Relaxed structures from a DFT study of the reaction O-AsCl2* + H2O → O-AsCl(OH)* + HCl (co-reactant's ligand exchange; following O-H* + AsCl3 → O-AsCl2* + HCl; the grafted As is bonded to one O of the surface) on α-cristobalite SiO2(101) with 4.9 single silanols per nm²

They can include metastable forms, forms that only their symmetry keeps from distorting, and reference structures, such as a clean host or a free molecule. Many lattices were held, and may come from another functional. Learned potentials proposed many of the starting structures, and made any amorphous part.

A slab (1 As, 2 Cl, 17 H, 65 O and 32 Si atoms), relaxed in r2SCAN+rVV10 with the first 40 atoms held:
117
Lattice="12.8567 0 0 -2.0524 12.6918 0 0 0 25" pbc="T T F"
H 7.08 2.814 6
H 3.353 5.987 6
H -0.375 9.16 6
H 8.755 12.333 6
H 1.73 0.184 6.474
H 10.859 3.357 6.474
H 7.132 6.53 6.474
H 3.405 9.703 6.474
O 5.86 1.102 7.332
O 2.133 4.275 7.332
O 11.262 7.448 7.332
O 7.535 10.621 7.332
Si 6.589 2.542 7.355
Si 2.862 5.715 7.355
Si -0.866 8.888 7.355
Si 8.264 12.061 7.355
Si 2.254 0.294 7.843
O 9.266 0.518 7.774
Si 11.383 3.467 7.843
O 5.539 3.691 7.774
Si 7.656 6.64 7.843
O 1.812 6.864 7.774
Si 3.929 9.813 7.843
O 10.942 10.037 7.774
O 0 2.816 7.898
O 9.129 5.989 7.898
O 5.402 9.162 7.898
O 1.675 12.335 7.898
Si 5.232 0.017 8.345
O 2.383 1.84 8.29
Si 1.505 3.19 8.345
O 11.512 5.013 8.29
Si 10.634 6.363 8.345
O 7.785 8.186 8.29
Si 6.907 9.536 8.345
O 4.058 11.358 8.29
O 7.806 2.577 8.414
O 4.078 5.75 8.414
O 0.351 8.923 8.414
O 9.48 12.096 8.414
Si 9.101 1.719 8.847
Si 10.776 11.236 8.849
O 10.412 2.665 8.869
Si 5.384 4.894 8.853
O 6.682 5.853 8.864
Si 1.652 8.066 8.855
O 2.954 9.023 8.866
O -0.776 12.192 8.87
O 5.251 0.659 9.832
O 10.681 7.032 9.807
O 6.961 10.19 9.815
O 1.48 3.775 9.851
O 8.852 1.142 10.333
O 10.55 10.636 10.331
O 5.235 4.325 10.358
O 1.479 7.498 10.36
O 9.374 5.269 11.218
O 5.52 8.494 11.193
O 1.753 11.707 11.241
Si 4.63 0.414 11.301
Si 10.057 6.737 11.258
Si 6.301 9.911 11.252
Si 0.927 3.611 11.359
O 0.159 2.19 11.523
O 8.963 7.878 11.603
O 5.272 11.101 11.599
O 3.638 1.619 11.708
O -0.082 4.821 11.699
Si 9.416 1.296 11.839
O 10.885 0.622 11.916
Si 5.78 4.542 11.872
Si 1.985 7.702 11.887
Si 11.071 10.788 11.853
O -0.299 10.171 11.991
O 7.261 3.946 12.088
O 3.463 7.094 12.108
O 9.596 2.842 12.266
O 5.865 6.109 12.257
Si 5.01 7.471 12.348
O 2.108 9.276 12.269
Si 1.215 10.619 12.305
O -1.661 12.344 12.275
O 5.808 0.384 12.41
Si 12.377 1.004 12.402
O 2.18 3.701 12.374
Si 8.818 4.257 12.365
O 11.225 6.841 12.363
O 7.463 9.913 12.379
Si 8.759 9.014 12.741
O 8.405 0.515 12.831
Si 3.46 2.809 12.798
O 4.773 3.748 12.848
Si -0.341 5.974 12.823
O 10.055 9.984 12.823
Si 5.075 12.211 12.764
O 0.955 6.952 12.874
O 9.055 4.949 13.819
O 5.226 8.191 13.8
O 1.37 11.329 13.769
O 12.371 1.494 13.965
H 9.971 4.952 14.147
H 6.123 8.119 14.161
O 8.386 8.315 14.164
H 5.091 10.545 14.24
O 4.816 11.47 14.188
O 3.107 2.263 14.281
O -0.748 5.361 14.251
H 8.784 7.456 14.353
H 12.138 0.824 14.614
H 3.58 1.524 14.685
H -0.118 4.746 14.726
H 0.336 2.779 14.921
H 1.68 3.408 15.237
As 1.96 10.661 15.296
O 0.733 3.537 15.388
Cl 0.023 9.951 16.037
Cl 2.041 12.599 16.336

A slab (1 As, 2 Cl, 17 H, 65 O and 32 Si atoms), relaxed in r2SCAN+rVV10 with the first 40 atoms held:
117
Lattice="12.8567 0 0 -2.0524 12.6918 0 0 0 25" pbc="T T F"
H 7.08 2.814 6
H 3.353 5.987 6
H -0.375 9.16 6
H 8.755 12.333 6
H 1.73 0.184 6.474
H 10.859 3.357 6.474
H 7.132 6.53 6.474
H 3.405 9.703 6.474
O 5.86 1.102 7.332
O 2.133 4.275 7.332
O 11.262 7.448 7.332
O 7.535 10.621 7.332
Si 6.589 2.542 7.355
Si 2.862 5.715 7.355
Si -0.866 8.888 7.355
Si 8.264 12.061 7.355
Si 2.254 0.294 7.843
O 9.266 0.518 7.774
Si 11.383 3.467 7.843
O 5.539 3.691 7.774
Si 7.656 6.64 7.843
O 1.812 6.864 7.774
Si 3.929 9.813 7.843
O 10.942 10.037 7.774
O 0 2.816 7.898
O 9.129 5.989 7.898
O 5.402 9.162 7.898
O 1.675 12.335 7.898
Si 5.232 0.017 8.345
O 2.383 1.84 8.29
Si 1.505 3.19 8.345
O 11.512 5.013 8.29
Si 10.634 6.363 8.345
O 7.785 8.186 8.29
Si 6.907 9.536 8.345
O 4.058 11.358 8.29
O 7.806 2.577 8.414
O 4.078 5.75 8.414
O 0.351 8.923 8.414
O 9.48 12.096 8.414
Si 1.644 8.064 8.849
Si 10.778 11.24 8.846
Si 9.107 1.719 8.858
O 10.41 2.673 8.866
Si 5.378 4.896 8.864
O 6.685 5.845 8.864
O 2.953 9.014 8.87
O -0.772 12.189 8.868
O 5.254 0.64 9.839
O 1.539 3.834 9.819
O 10.681 7.002 9.822
O 6.967 10.138 9.841
O 1.37 7.491 10.333
O 10.544 10.666 10.335
O 8.924 1.156 10.365
O 5.19 4.384 10.389
O 0.127 2.108 11.21
O 9.258 5.279 11.204
O 5.508 8.439 11.228
O 1.781 11.635 11.234
Si 4.627 0.362 11.299
Si 0.881 3.543 11.256
Si 10.02 6.708 11.255
Si 6.297 9.85 11.277
O -0.168 4.721 11.603
O 8.978 7.893 11.597
O 5.28 11.066 11.589
O 3.611 1.555 11.687
Si 9.405 1.335 11.905
Si 5.656 4.563 11.937
O 3.381 7.006 11.943
Si 1.903 7.628 11.852
Si 11.061 10.842 11.856
O -0.326 10.19 12
O 10.892 0.749 12.129
O 7.143 3.973 12.144
O 9.485 2.893 12.329
O 2.029 9.186 12.296
Si 1.205 10.573 12.306
O -1.652 12.394 12.277
O 5.797 0.331 12.415
Si 12.447 1.097 12.368
O 2.048 3.575 12.37
Si 8.697 4.3 12.378
O 5.731 6.106 12.427
O 11.173 6.735 12.388
Si 4.865 7.475 12.377
O 7.436 9.836 12.435
Si 8.796 9.014 12.748
O 8.378 0.505 12.841
Si 3.358 2.723 12.787
Si -0.385 5.843 12.753
O 0.9 6.825 12.836
O 10.029 10.053 12.814
Si 5.079 12.17 12.76
O 4.637 3.708 12.857
O -0.172 1.808 13.817
O 8.939 5.055 13.808
O 4.772 8.302 13.758
O 1.399 11.289 13.764
H 4.773 10.416 14.042
H 0.734 1.762 14.163
O 2.938 2.1 14.226
H 9.838 4.986 14.166
O -0.752 5.117 14.162
H 8.732 7.307 14.195
O 8.65 8.273 14.197
O 4.891 11.373 14.171
H -0.404 4.228 14.307
H 5.459 8.408 14.473
H 3.466 1.414 14.655
H 7.32 8.797 15.298
As 1.905 10.579 15.303
O 6.426 8.97 15.654
H 6.355 9.93 15.715
Cl -0.059 9.847 15.926
Cl 1.938 12.499 16.379

A slab (1 As, 2 Cl, 17 H, 65 O and 32 Si atoms), relaxed in r2SCAN+rVV10 with the first 40 atoms held:
117
Lattice="12.8567 0 0 -2.0524 12.6918 0 0 0 25" pbc="T T F"
H 7.08 2.814 6
H 3.353 5.987 6
H -0.375 9.16 6
H 8.755 12.333 6
H 1.73 0.184 6.474
H 10.859 3.357 6.474
H 7.132 6.53 6.474
H 3.405 9.703 6.474
O 5.86 1.102 7.332
O 2.133 4.275 7.332
O 11.262 7.448 7.332
O 7.535 10.621 7.332
Si 6.589 2.542 7.355
Si 2.862 5.715 7.355
Si -0.866 8.888 7.355
Si 8.264 12.061 7.355
Si 2.254 0.294 7.843
O 9.266 0.518 7.774
Si 11.383 3.467 7.843
O 5.539 3.691 7.774
Si 7.656 6.64 7.843
O 1.812 6.864 7.774
Si 3.929 9.813 7.843
O 10.942 10.037 7.774
O 0 2.816 7.898
O 9.129 5.989 7.898
O 5.402 9.162 7.898
O 1.675 12.335 7.898
Si 5.232 0.017 8.345
O 2.383 1.84 8.29
Si 1.505 3.19 8.345
O 11.512 5.013 8.29
Si 10.634 6.363 8.345
O 7.785 8.186 8.29
Si 6.907 9.536 8.345
O 4.058 11.358 8.29
O 7.806 2.577 8.414
O 4.078 5.75 8.414
O 0.351 8.923 8.414
O 9.48 12.096 8.414
Si 1.644 8.063 8.847
Si 10.78 11.239 8.847
Si 9.109 1.721 8.854
O 10.41 2.677 8.865
Si 5.378 4.892 8.858
O 6.68 5.85 8.866
O 2.955 9.013 8.872
O -0.772 12.191 8.868
O 5.268 0.649 9.834
O 1.542 3.839 9.819
O 10.674 7.019 9.817
O 6.919 10.128 9.849
O 1.368 7.481 10.325
O 10.568 10.659 10.34
O 8.946 1.154 10.358
O 5.199 4.324 10.361
O 0.157 2.109 11.216
O 9.248 5.314 11.2
O 1.845 11.621 11.233
Si 4.646 0.37 11.296
Si 0.903 3.546 11.265
Si 10.029 6.73 11.259
Si 6.31 9.909 11.327
O 5.529 8.498 11.405
O -0.15 4.716 11.627
O 8.997 7.917 11.632
O 3.596 1.539 11.671
O 5.321 11.133 11.672
Si 1.939 7.604 11.831
Si -1.733 10.839 11.848
Si 9.457 1.363 11.883
Si 5.691 4.508 11.898
O 3.407 6.951 11.878
O -0.262 10.191 11.984
O 10.929 0.74 12.112
O 7.178 3.913 12.104
O 9.572 2.928 12.273
O 5.781 6.061 12.331
O 2.093 9.16 12.269
Si 1.275 10.55 12.3
O -1.602 12.392 12.26
O 5.808 0.395 12.419
Si 12.482 1.087 12.365
O 2.076 3.577 12.374
Si 8.72 4.296 12.355
O 11.195 6.744 12.379
Si 4.87 7.399 12.407
O 7.516 9.945 12.416
Si 8.834 9.071 12.749
O 8.415 0.594 12.844
Si 3.379 2.707 12.779
O 4.674 3.672 12.839
Si -0.363 5.858 12.757
O 0.934 6.823 12.829
O 10.113 10.046 12.83
Si 5.101 12.275 12.807
O -0.145 1.772 13.825
O 8.929 5.027 13.802
O 1.477 11.24 13.767
O 4.684 7.951 13.904
H 0.761 1.73 14.169
O 2.974 2.082 14.222
H 9.827 4.973 14.161
O -0.742 5.17 14.183
O 8.584 8.383 14.217
H 8.658 7.42 14.26
O 4.839 11.624 14.265
H -0.335 4.321 14.39
H 5.33 8.491 14.397
H 3.515 1.4 14.642
H 5.498 11.004 14.631
H 7.253 9.175 15.058
As 2.201 10.556 15.231
O 6.387 9.551 15.336
Cl 0.381 9.588 16.001
H 6.347 9.452 16.293
Cl 2.094 12.45 16.36

A slab (1 As, 2 Cl, 15 H, 64 O and 32 Si atoms), relaxed in r2SCAN+rVV10 with the first 40 atoms held:
114
Lattice="12.8567 0 0 -2.0524 12.6918 0 0 0 25" pbc="T T F"
H 7.08 2.814 6
H 3.353 5.987 6
H -0.375 9.16 6
H 8.755 12.333 6
H 1.73 0.184 6.474
H 10.859 3.357 6.474
H 7.132 6.53 6.474
H 3.405 9.703 6.474
O 5.86 1.102 7.332
O 2.133 4.275 7.332
O 11.262 7.448 7.332
O 7.535 10.621 7.332
Si 6.589 2.542 7.355
Si 2.862 5.715 7.355
Si -0.866 8.888 7.355
Si 8.264 12.061 7.355
Si 2.254 0.294 7.843
O 9.266 0.518 7.774
Si 11.383 3.467 7.843
O 5.539 3.691 7.774
Si 7.656 6.64 7.843
O 1.812 6.864 7.774
Si 3.929 9.813 7.843
O 10.942 10.037 7.774
O 0 2.816 7.898
O 9.129 5.989 7.898
O 5.402 9.162 7.898
O 1.675 12.335 7.898
Si 5.232 0.017 8.345
O 2.383 1.84 8.29
Si 1.505 3.19 8.345
O 11.512 5.013 8.29
Si 10.634 6.363 8.345
O 7.785 8.186 8.29
Si 6.907 9.536 8.345
O 4.058 11.358 8.29
O 7.806 2.577 8.414
O 4.078 5.75 8.414
O 0.351 8.923 8.414
O 9.48 12.096 8.414
Si 9.108 1.72 8.853
O 10.409 2.677 8.865
Si 5.379 4.892 8.854
O 6.68 5.849 8.866
Si 1.651 8.066 8.853
O 2.954 9.022 8.868
Si 10.777 11.238 8.851
O -0.772 12.189 8.868
O 5.244 0.645 9.836
O 1.525 3.837 9.819
O 10.663 7.01 9.821
O 6.934 10.173 9.826
O 10.542 10.663 10.341
O 8.931 1.147 10.353
O 5.191 4.313 10.351
O 1.461 7.498 10.356
O 0.103 2.141 11.234
O 9.2 5.337 11.216
O 5.453 8.525 11.239
Si 4.59 0.41 11.292
Si 0.86 3.574 11.26
Si 9.983 6.755 11.255
Si 6.256 9.933 11.265
O 1.734 11.688 11.255
O 3.581 1.619 11.647
O -0.178 4.767 11.596
O 8.96 7.958 11.588
O 5.255 11.155 11.593
Si 9.41 1.364 11.887
Si 5.671 4.531 11.885
Si 1.926 7.682 11.896
Si 11.04 10.849 11.87
O -0.345 10.204 12.035
O 10.881 0.753 12.144
O 7.143 3.923 12.135
O 3.404 7.092 12.148
O 5.787 6.101 12.247
O 9.526 2.931 12.261
O 2.026 9.247 12.31
Si 1.178 10.621 12.335
O -1.667 12.407 12.266
O 5.751 0.409 12.419
Si 12.434 1.11 12.381
O 2.027 3.623 12.376
Si 8.69 4.306 12.368
O 11.141 6.77 12.387
Si 4.953 7.475 12.377
O 7.41 9.939 12.401
Si -0.403 5.893 12.742
Si 8.731 9.069 12.747
O 8.349 0.587 12.828
Si 3.342 2.767 12.771
O 4.624 3.753 12.841
O 0.877 6.88 12.831
O 10.005 10.064 12.835
Si 5.04 12.264 12.758
O -0.178 1.799 13.836
O 8.92 5.009 13.822
O 5.188 8.146 13.844
O 1.362 11.334 13.793
H 0.73 1.758 14.174
O 2.941 2.127 14.206
H 9.825 4.952 14.166
O -0.766 5.178 14.159
H 6.092 8.083 14.186
O 8.383 8.336 14.159
O 4.774 11.531 14.185
H -0.371 4.317 14.341
H 8.764 7.464 14.315
H 5.218 10.688 14.334
H 3.494 1.465 14.643
As 2.029 10.678 15.297
Cl 0.133 9.965 16.138
Cl 2.144 12.628 16.313

A slab (1 As, 1 Cl, 16 H, 65 O and 32 Si atoms), relaxed in r2SCAN+rVV10 with the first 40 atoms held:
115
Lattice="12.8567 0 0 -2.0524 12.6918 0 0 0 25" pbc="T T F"
H 7.08 2.814 6
H 3.353 5.987 6
H -0.375 9.16 6
H 8.755 12.333 6
H 1.73 0.184 6.474
H 10.859 3.357 6.474
H 7.132 6.53 6.474
H 3.405 9.703 6.474
O 5.86 1.102 7.332
O 2.133 4.275 7.332
O 11.262 7.448 7.332
O 7.535 10.621 7.332
Si 6.589 2.542 7.355
Si 2.862 5.715 7.355
Si -0.866 8.888 7.355
Si 8.264 12.061 7.355
Si 2.254 0.294 7.843
O 9.266 0.518 7.774
Si 11.383 3.467 7.843
O 5.539 3.691 7.774
Si 7.656 6.64 7.843
O 1.812 6.864 7.774
Si 3.929 9.813 7.843
O 10.942 10.037 7.774
O 0 2.816 7.898
O 9.129 5.989 7.898
O 5.402 9.162 7.898
O 1.675 12.335 7.898
Si 5.232 0.017 8.345
O 2.383 1.84 8.29
Si 1.505 3.19 8.345
O 11.512 5.013 8.29
Si 10.634 6.363 8.345
O 7.785 8.186 8.29
Si 6.907 9.536 8.345
O 4.058 11.358 8.29
O 7.806 2.577 8.414
O 4.078 5.75 8.414
O 0.351 8.923 8.414
O 9.48 12.096 8.414
Si 10.773 11.237 8.848
Si 9.108 1.72 8.852
O 10.409 2.677 8.866
Si 5.379 4.893 8.854
O 6.681 5.849 8.865
Si 1.651 8.066 8.856
O 2.955 9.021 8.867
O -0.772 12.184 8.87
O 5.246 0.644 9.835
O 1.537 3.82 9.828
O 10.676 7.008 9.82
O 6.931 10.178 9.825
O 10.498 10.655 10.328
O 8.935 1.145 10.353
O 5.195 4.322 10.354
O 1.465 7.508 10.363
O 0.145 2.102 11.249
O 9.246 5.295 11.2
O 5.504 8.479 11.225
O 1.783 11.644 11.246
Si 4.601 0.384 11.292
Si 0.895 3.539 11.279
Si 10.011 6.722 11.256
Si 6.284 9.898 11.27
O -0.15 4.726 11.618
O 8.968 7.904 11.602
O 5.257 11.086 11.646
O 3.587 1.577 11.671
Si 11.045 10.805 11.841
Si 9.439 1.343 11.882
Si 5.687 4.513 11.888
Si 1.937 7.681 11.905
O -0.34 10.147 11.913
O 10.909 0.727 12.117
O 7.168 3.912 12.109
O 3.421 7.094 12.132
O 9.545 2.903 12.284
O 5.795 6.077 12.288
O 2.025 9.238 12.348
Si 1.155 10.598 12.312
O -1.649 12.353 12.267
O 5.785 0.398 12.4
Si 12.465 1.064 12.383
O 2.058 3.585 12.398
Si 8.714 4.284 12.358
O 11.17 6.738 12.384
Si 4.97 7.459 12.376
O 7.451 9.914 12.39
O 8.386 0.552 12.821
Si 3.373 2.728 12.804
O 4.659 3.714 12.838
Si -0.375 5.863 12.75
O 0.902 6.855 12.835
Si 8.756 9.027 12.751
O 10.042 10.006 12.832
Si 5.066 12.249 12.751
O 1.165 11.361 13.737
O -0.165 1.735 13.848
O 8.932 5.007 13.806
O 5.192 8.174 13.828
H 0.715 1.622 14.239
O 3.026 2.103 14.25
H 9.831 4.947 14.163
O -0.739 5.162 14.175
H 6.094 8.116 14.178
O 8.398 8.302 14.165
O 4.794 11.593 14.226
H 8.719 7.398 14.286
H -0.331 4.309 14.368
H 5.056 10.672 14.353
H 3.626 1.467 14.685
H 3.417 12.592 15.2
As 1.631 11.232 15.438
O 4.562 0.095 15.507
Cl -0.212 12.057 16.257

A slab (1 As, 1 Cl, 16 H, 65 O and 32 Si atoms), relaxed in r2SCAN+rVV10 with the first 40 atoms held:
115
Lattice="12.8567 0 0 -2.0524 12.6918 0 0 0 25" pbc="T T F"
H 7.08 2.814 6
H 3.353 5.987 6
H -0.375 9.16 6
H 8.755 12.333 6
H 1.73 0.184 6.474
H 10.859 3.357 6.474
H 7.132 6.53 6.474
H 3.405 9.703 6.474
O 5.86 1.102 7.332
O 2.133 4.275 7.332
O 11.262 7.448 7.332
O 7.535 10.621 7.332
Si 6.589 2.542 7.355
Si 2.862 5.715 7.355
Si -0.866 8.888 7.355
Si 8.264 12.061 7.355
Si 2.254 0.294 7.843
O 9.266 0.518 7.774
Si 11.383 3.467 7.843
O 5.539 3.691 7.774
Si 7.656 6.64 7.843
O 1.812 6.864 7.774
Si 3.929 9.813 7.843
O 10.942 10.037 7.774
O 0 2.816 7.898
O 9.129 5.989 7.898
O 5.402 9.162 7.898
O 1.675 12.335 7.898
Si 5.232 0.017 8.345
O 2.383 1.84 8.29
Si 1.505 3.19 8.345
O 11.512 5.013 8.29
Si 10.634 6.363 8.345
O 7.785 8.186 8.29
Si 6.907 9.536 8.345
O 4.058 11.358 8.29
O 7.806 2.577 8.414
O 4.078 5.75 8.414
O 0.351 8.923 8.414
O 9.48 12.096 8.414
Si 9.11 1.722 8.846
Si 1.647 8.063 8.847
Si 10.778 11.239 8.846
O 10.409 2.679 8.864
Si 5.377 4.892 8.856
O 6.68 5.848 8.865
O 2.952 9.018 8.87
O -0.771 12.189 8.867
O 5.265 0.632 9.843
O 1.558 3.852 9.812
O 10.656 7.018 9.82
O 6.912 10.139 9.846
O 8.96 1.132 10.341
O 1.408 7.468 10.33
O 10.547 10.666 10.335
O 5.188 4.311 10.353
O 0.188 2.117 11.201
O 9.219 5.362 11.242
Si 4.647 0.37 11.309
Si 0.92 3.561 11.258
Si 10.017 6.769 11.279
Si 6.313 9.902 11.326
O 1.832 11.632 11.287
O 5.499 8.506 11.359
O -0.138 4.723 11.616
O 3.62 1.556 11.683
O 9.016 7.976 11.655
O 5.317 11.133 11.684
Si 9.505 1.387 11.845
Si 1.947 7.61 11.845
Si -1.743 10.843 11.838
Si 5.709 4.498 11.879
O -0.282 10.162 11.942
O 3.42 6.976 11.975
O 10.965 0.749 12.093
O 7.184 3.867 12.06
O 9.614 2.953 12.194
O -1.563 12.399 12.237
Si 12.52 1.092 12.347
O 5.822 6.058 12.281
O 2.084 9.168 12.273
Si 1.237 10.541 12.319
O 5.821 0.384 12.429
O 2.091 3.594 12.369
Si 8.714 4.289 12.351
O 11.205 6.751 12.376
Si 4.925 7.397 12.404
O 7.499 9.94 12.422
O 8.458 0.634 12.823
Si 3.393 2.729 12.783
O 4.687 3.694 12.845
Si -0.363 5.857 12.753
O 0.93 6.832 12.835
Si 8.834 9.102 12.812
O 10.104 10.102 12.85
Si 5.151 12.319 12.765
O -0.114 1.782 13.807
O 8.843 4.91 13.842
O 1.356 11.189 13.809
O 5.049 7.925 13.924
H 0.795 1.762 14.147
O 2.982 2.102 14.225
H 9.733 5.066 14.185
O -0.714 5.154 14.176
H -0.399 4.253 14.314
H 4.362 8.487 14.32
O 8.72 8.473 14.294
O 5.009 11.708 14.283
H 8.012 7.845 14.465
H 3.521 1.419 14.646
H 3.917 10.595 14.841
H 5.795 11.767 14.834
O 3.316 9.863 15.142
As 1.663 10.416 15.388
Cl 2.076 12.364 16.371

A slab (1 As, 1 Cl, 16 H, 65 O and 32 Si atoms), relaxed in r2SCAN+rVV10 with the first 40 atoms held:
115
Lattice="12.8567 0 0 -2.0524 12.6918 0 0 0 25" pbc="T T F"
H 7.08 2.814 6
H 3.353 5.987 6
H -0.375 9.16 6
H 8.755 12.333 6
H 1.73 0.184 6.474
H 10.859 3.357 6.474
H 7.132 6.53 6.474
H 3.405 9.703 6.474
O 5.86 1.102 7.332
O 2.133 4.275 7.332
O 11.262 7.448 7.332
O 7.535 10.621 7.332
Si 6.589 2.542 7.355
Si 2.862 5.715 7.355
Si -0.866 8.888 7.355
Si 8.264 12.061 7.355
Si 2.254 0.294 7.843
O 9.266 0.518 7.774
Si 11.383 3.467 7.843
O 5.539 3.691 7.774
Si 7.656 6.64 7.843
O 1.812 6.864 7.774
Si 3.929 9.813 7.843
O 10.942 10.037 7.774
O 0 2.816 7.898
O 9.129 5.989 7.898
O 5.402 9.162 7.898
O 1.675 12.335 7.898
Si 5.232 0.017 8.345
O 2.383 1.84 8.29
Si 1.505 3.19 8.345
O 11.512 5.013 8.29
Si 10.634 6.363 8.345
O 7.785 8.186 8.29
Si 6.907 9.536 8.345
O 4.058 11.358 8.29
O 7.806 2.577 8.414
O 4.078 5.75 8.414
O 0.351 8.923 8.414
O 9.48 12.096 8.414
Si 9.11 1.722 8.849
Si 1.647 8.065 8.846
O 10.41 2.679 8.862
Si 5.379 4.892 8.855
O 6.679 5.85 8.865
O 2.954 9.016 8.872
Si 10.775 11.238 8.85
O -0.771 12.185 8.868
O 5.26 0.619 9.847
O 1.552 3.837 9.82
O 10.688 7.018 9.815
O 6.898 10.154 9.84
O 8.953 1.15 10.346
O 1.41 7.474 10.333
O 10.528 10.667 10.34
O 5.195 4.321 10.356
O 0.192 2.082 11.211
O 9.214 5.338 11.177
Si 10.013 6.743 11.247
Si 4.651 0.368 11.32
Si 0.911 3.532 11.262
O 5.487 8.526 11.345
Si 6.288 9.941 11.32
O 1.808 11.638 11.306
O -0.156 4.695 11.611
O 8.998 7.943 11.595
O 3.617 1.565 11.664
O 5.301 11.156 11.7
Si 9.467 1.387 11.866
Si 5.697 4.512 11.887
Si 1.917 7.615 11.857
O -0.313 10.157 11.949
Si 11.071 10.817 11.856
O 3.398 6.998 12.015
O 10.934 0.757 12.1
O 7.178 3.91 12.101
O 9.599 2.959 12.225
Si 8.721 4.307 12.334
O 5.797 6.078 12.288
O 2.041 9.167 12.311
Si 1.201 10.552 12.331
O -1.624 12.366 12.289
O 5.802 0.391 12.447
Si 12.487 1.079 12.364
O 2.077 3.583 12.382
O 11.173 6.719 12.376
Si 4.91 7.421 12.376
O 7.488 9.934 12.402
Si -0.386 5.828 12.745
O 8.411 0.659 12.824
Si 3.39 2.722 12.777
O 4.669 3.71 12.844
O 0.9 6.815 12.828
Si 8.784 9.043 12.767
O 10.073 10.023 12.849
Si 5.127 12.307 12.848
O -0.14 1.795 13.812
O 8.931 5.026 13.785
O 1.316 11.171 13.836
O 4.898 8.025 13.899
H 0.761 1.746 14.166
O 3.003 2.08 14.22
H 9.822 4.955 14.158
O -0.74 5.12 14.167
H 8.696 7.361 14.236
O 8.471 8.299 14.174
H -0.415 4.22 14.302
H 5.751 8.258 14.288
O 5.101 11.738 14.341
H 3.551 1.383 14.599
H 3.574 9.109 14.733
H 4.401 11.135 14.657
O 3.308 9.931 15.198
As 1.554 10.212 15.329
Cl 1.775 11.975 16.591

A slab (1 As, 1 Cl, 16 H, 65 O and 32 Si atoms), relaxed in r2SCAN+rVV10 with the first 40 atoms held:
115
Lattice="12.8567 0 0 -2.0524 12.6918 0 0 0 25" pbc="T T F"
H 7.08 2.814 6
H 3.353 5.987 6
H -0.375 9.16 6
H 8.755 12.333 6
H 1.73 0.184 6.474
H 10.859 3.357 6.474
H 7.132 6.53 6.474
H 3.405 9.703 6.474
O 5.86 1.102 7.332
O 2.133 4.275 7.332
O 11.262 7.448 7.332
O 7.535 10.621 7.332
Si 6.589 2.542 7.355
Si 2.862 5.715 7.355
Si -0.866 8.888 7.355
Si 8.264 12.061 7.355
Si 2.254 0.294 7.843
O 9.266 0.518 7.774
Si 11.383 3.467 7.843
O 5.539 3.691 7.774
Si 7.656 6.64 7.843
O 1.812 6.864 7.774
Si 3.929 9.813 7.843
O 10.942 10.037 7.774
O 0 2.816 7.898
O 9.129 5.989 7.898
O 5.402 9.162 7.898
O 1.675 12.335 7.898
Si 5.232 0.017 8.345
O 2.383 1.84 8.29
Si 1.505 3.19 8.345
O 11.512 5.013 8.29
Si 10.634 6.363 8.345
O 7.785 8.186 8.29
Si 6.907 9.536 8.345
O 4.058 11.358 8.29
O 7.806 2.577 8.414
O 4.078 5.75 8.414
O 0.351 8.923 8.414
O 9.48 12.096 8.414
Si 9.109 1.721 8.849
Si 10.774 11.237 8.848
O 10.409 2.678 8.866
Si 5.379 4.891 8.853
O 6.68 5.85 8.866
Si 1.652 8.066 8.856
O 2.955 9.022 8.867
O -0.772 12.185 8.87
O 5.248 0.65 9.833
O 1.536 3.826 9.826
O 10.673 7.012 9.82
O 6.918 10.172 9.831
O 8.944 1.138 10.347
O 5.198 4.301 10.346
O 10.508 10.653 10.328
O 1.468 7.504 10.362
O 9.227 5.319 11.203
O 1.787 11.649 11.24
Si 4.597 0.392 11.287
O 0.142 2.118 11.253
Si 0.895 3.553 11.278
Si 10.006 6.738 11.256
O 5.498 8.497 11.267
Si 6.283 9.912 11.287
O -0.146 4.744 11.617
O 8.975 7.93 11.604
O 3.577 1.581 11.664
O 5.27 11.114 11.667
Si 11.06 10.814 11.838
Si 9.457 1.356 11.869
Si 5.693 4.5 11.877
Si 1.946 7.681 11.901
O -0.327 10.152 11.921
O 10.918 0.729 12.121
O 7.173 3.895 12.107
O 3.423 7.08 12.132
O 9.57 2.92 12.246
O -1.631 12.366 12.248
O 5.804 6.066 12.252
O 2.042 9.24 12.334
Si 1.172 10.599 12.31
O 5.777 0.413 12.401
Si 12.475 1.07 12.382
O 2.061 3.599 12.394
Si 8.716 4.285 12.351
O 11.165 6.747 12.386
Si 4.972 7.442 12.39
O 7.459 9.938 12.4
O 8.397 0.585 12.818
Si 3.369 2.732 12.799
O 4.663 3.707 12.835
Si -0.375 5.879 12.75
O 0.9 6.871 12.836
Si 8.766 9.051 12.754
O 10.054 10.027 12.834
Si 5.07 12.292 12.754
O 1.197 11.359 13.737
O 8.936 4.982 13.81
O -0.154 1.723 13.854
O 5.187 8.09 13.867
H 0.737 1.635 14.227
O 3.013 2.106 14.242
H 9.838 4.926 14.158
O -0.741 5.183 14.177
H 6.094 8.061 14.203
O 8.409 8.337 14.174
H 8.782 7.463 14.336
O 4.777 11.69 14.25
H -0.297 4.357 14.401
H 5.361 11.002 14.584
H 3.608 1.467 14.682
H 3.419 12.681 15.197
As 1.711 11.224 15.424
O 4.555 0.135 15.504
Cl -0.159 11.935 16.293
